Computed values

Q: What does DFT-r2SCAN give for the Ni6SbTe2 (100) surface in I4mm, no. 107 (7.5 Å film)?
A: The vacuum work function is 4.59 eV.

Task: estimate the DFT-PBEsol result for MgMn4O8 in C2, no. 5.
Answer: maximum local spin moment 3.137 μB

Q: What does DFT-HSE06 give for a thin film exposing the (100) face of Ag8Ge (about 9 Å thick)?
A: The calculated bandgap is 0.00 eV.

Task: estimate the r2SCAN+rVV10 result for the BaGa3Ni (100) surface in I4mm, no. 107 (4.4 Å film).
Answer: DOS within ~0.2 eV of EF 0.838 states/eV per atom

Task: estimate the optB88-vdW result for the Bi_Te defect (next to 2 Hf and 1 Zr) in a sheet of HfS2Te2Zr (25% Bi).
Answer: calculated HOMO-LUMO energy gap ΔEHL 0.000 eV

Q: What does DFT-r2SCAN give for the Se_Sb defect (site 2 of 2) in AlGaPSb in Pm, no. 6 (1 in 8)?
A: The ΔE_sub is -0.04 eV.

Q: What does r2SCAN+rVV10 give for the NiSn (11-20) surface in P63/mmc, no. 194 (13.7 Å film)?
A: The vacuum work function is 4.64 eV.

Task: estimate the OFR2 result for the neutral Au_Sc defect (8-fold site) in AuPt2Sc3 in P4/mmm, no. 123 (24-atom cell).
Answer: DOS within ~0.4 eV of EF 0.548 states/eV per atom